r2SCAN with HSE06 band edges gives a substitutional rhodium impurity at the indium site (RhIn) in ordered In0.25Al0.75P (P-43m, cubic) (ordered alloy, at the chemical-potential limit that minimizes the defect formation energy, μ_Rh = -1.3 eV and μ_In = -0.3 eV referenced to the elements) (remark: not checked against measurements) a charge-state +2 formation energy (E_F at the VB maximum) of 1.55 eV, a charge-state +1 formation energy (E_F at the VB maximum) of 1.86 eV, a charge-state 0 formation energy (E_F at the VB maximum) of 2.77 eV, a charge-state -1 formation energy (E_F at the VB maximum) of 4.10 eV, a charge-state -2 formation energy (E_F at the VB maximum) of 6.47 eV and an E_form (E_F at midgap) of 2.77 eV.
r2SCAN with HSE06 band edges predicts that a substitutional hafnium impurity at the aluminum site (HfAl) in ordered In0.5Al0.5P (P-4m2, tetragonal) (growth conditions chosen to minimise the dopant's formation energy, chemical potentials of -2.71 eV (Hf) and -1.33 eV (Al) referenced to the elements) (remark: not checked against measurements) has a charge-state +1 formation energy (E_F at the VB maximum) of 0.72 eV, a charge-state -1 formation energy (E_F at the VB maximum) of 4.73 eV and an E_form (E_F at midgap) of 1.85 eV.
r2SCAN+rVV10 with HSE06 band edges gives a substitutional palladium impurity at the cadmium site (PdCd) in hexagonal CdS (growth conditions chosen to minimise the dopant's formation energy, chemical potentials of -0.16 eV (Pd) and -0.79 eV (Cd) referenced to the elements) (remark: not checked against measurements) a charge-state +1 formation energy (E_F at the VB maximum) of 1.26 eV, a charge-state 0 formation energy (E_F at the VB maximum) of 1.95 eV, a charge-state -1 formation energy (E_F at the VB maximum) of 3.56 eV, a charge-state -2 formation energy (E_F at the VB maximum) of 6.05 eV and an E_form (E_F at midgap) of 1.95 eV.
r2SCAN+rVV10 with HSE06 band edges predicts that F on Sb's site in Al2SbAs (P-4m2) (an ordered alloy, in the growth that favours it most, with chemical potentials relative to the elements of -5.22 eV for F and -0.48 eV for Sb) (remark: not checked against measurements) has a charge-state +2 formation energy (E_F at the VB maximum) of 1.70 eV, a charge-state +1 formation energy (E_F at the VB maximum) of 2.02 eV, a charge-state 0 formation energy (E_F at the VB maximum) of 2.08 eV, a charge-state -2 formation energy (E_F at the VB maximum) of 5.42 eV and an E_form (E_F at midgap) of 2.08 eV.